wurtzite CdO (P63mc), +3% biaxial strain in the (11-20) plane
functional: PET-OMat-S (machine-learned potential)
lowest optical phonon at the zone centre (negative if imaginary): 51.60 cm⁻¹